Task: estimate the DFT (r2SCAN) result for ordered Cd₀.₇₅Hg₀.₂₅As₂ (C222).
Answer: density 6.150 g/cm³, mean distance to the nearest neighbour 2.536 Å, lattice constant a 11.39 Å, lattice constant b 11.41 Å, lattice constant c 4.726 Å and mean distance from Cd to its 4 nearest neighbours 2.729 Å